First-principles data

With DD-r²SCANH, we obtain for EuCl2 (Pnma) a computed largest eigenvalue gap in the neighborhood of the Fermi level of 3.856 eV, a computed HOMO-LUMO energy gap ΔE_HL of 3.856 eV and a highest spin magnetic moment among all atomic sites of 6.947 Bohr magnetons.

With PBEsol0, we obtain for Cd2Mg2CsAs3 (P-4m2, no. 115) a computed largest eigenvalue gap in the neighborhood of the Fermi level of 1.952 eV and a computed HOMO-LUMO energy gap ΔE_HL of 1.952 eV.

With HSE06 hybrid DFT, we obtain for IrBa4O6 (R-3c, no. 167) a computed largest eigenvalue gap in the neighborhood of the Fermi level of 1.459 eV and a highest spin magnetic moment among all atomic sites of 0.692 Bohr magnetons.

Calculations on palladium incorporated on the tungsten sublattice (Pd_W) in WO3 (P-421m, no. 113) (1 in every 8 substituted) with r2SCAN meta-GGA yield a computed largest eigenvalue gap in the neighborhood of the Fermi level of 0.791 eV and a computed HOMO-LUMO energy gap ΔE_HL of 0.000 eV. Experiment gives undoped WO3 (phase not stated) a band gap of 2.7 eV (indirect, approximate).